{"compound": "In5BN4P2", "space_group": "P3m1, No. 156", "system": "(0001)-plane biaxial strain: +2%", "method": "HSE06+D3(BJ)", "remark": "doubtful: the step to a band edge, which was taken from another method's bands, may not hold here", "calculated bandgap energy [eV]": 0.0}
{"compound": "InGaAl2N4", "space_group": "P-42m, No. 111", "method": "GW (G0W0@PBE)", "calculated bandgap energy [eV]": 3.1}
{"compound": "AlIn5As6", "space_group": "Cm, No. 8", "system": "under uniaxial strain of +2% in the [010] direction", "method": "PBEsol", "calculated bandgap energy [eV]": 0.0}
{"compound": "W2Mo2SSe7", "space_group": "Pm, No. 6", "method": "HSE06", "calculated bandgap energy [eV]": 1.3}